According to RPBE//r2SCAN+rVV10, the reaction O-InMe2* + H → O-InMe* + CH4 (ligand's removal by a hydrogen atom; following O-H* + InMe3 → O-InMe2* + CH4; the grafted In is bonded to one O and one OH of the surface) on OH-terminated α-cristobalite SiO₂(101) with 4.9 OH nm⁻² as single silanols (calculated in a cell of 1.63 square nanometers) (remark: not checked against measurements; a lower path may exist) has a ΔE‡ relative to separated reactants of -0.18 eV, a reverse barrier from the adsorbed products of 1.87 eV and an overall Ea (max. rise from any state to a later state, incl. desorption) of 0.21 eV. At the RPBE//r2SCAN+rVV10 level, the etch step (*N)2(*NH)SiH + HF(g) + H2O(g) → (*N)2SiHF···*NH2 + H2O(g) (HF adding across the Si-N back bond (to *NH), with H2O as the proton's relay) on β-Si₃N₄(0001) surface with 6.0 Si-H and 6.0 NH groups per nm² (computational cell spanning 1.50 nm² in the surface plane) (remark: not checked against measurements) shows a combined adsorption energy E_ads of both molecules in the pre-reaction complex (negative if favourable) of -0.32 eV, a ΣE(isolated products) − ΣE(isolated reactants) of 0.42 eV, a reaction energy from separated reactants to adsorbed products of 0.55 eV and a desorption energy E_des of the volatile product of -0.12 eV. At the HSE06 hybrid DFT level, interstitial Cl near the a-HfO₂/a-InGaZn₄O₇ interface (3.2 Å into the amorphous InGaZn4O7 from interface 2, bonded to 3 Hf + 1 In + 1 Zn at charge +3, bonded to 2 Zn at charge -1) (remark: one site in one model; a metastable level; the glass itself may hold the carrier; not converged with the cell's size; this method missed its lab check) shows a +1/0 trap level above the valence band edge of amorphous InGaZn₄O₇ of 1.54 eV, a trap depth below the conduction band of amorphous InGaZn₄O₇, +1/0 transition of 0.93 eV, a +1/0 trap level above the valence band edge of amorphous HfO₂ of 1.57 eV and a trap depth below the conduction band of amorphous HfO₂, +1/0 transition of 3.99 eV. According to transition-state theory on ωB97M-V//r2SCAN+rVV10, the ligand transfer F* + AlH(CH3)2 → H* + AlF(CH3)2, which hands H to a top Al atom (originally bonded to 3 O and 3 F) on fluorinated α-Al₂O₃(0001) with 15.3×10¹⁴ F/cm² (simulation cell with a 1.37 nm² cross-section parallel to the surface) (remark: r2SCAN+rVV10 missed its lab check on barriers; a lower path may exist) has a log10 r (r in s⁻¹ per free site) from the gas phase at 1 Torr, 150 °C of -15.6, a log10 r (r in s⁻¹ per free site) from the gas phase at 1 Torr, 250 °C of -12.5, a log10 r (r in s⁻¹ per free site) from the gas phase at 1 Torr, 350 °C of -10.3, a log10 of the rate constant (s⁻¹) from the adsorbed state at 150 °C of -8.0, a log10 of the rate constant (s⁻¹) from the adsorbed state at 250 °C of -4.1 and a log10 of the rate constant (s⁻¹) from the adsorbed state at 350 °C of -1.5.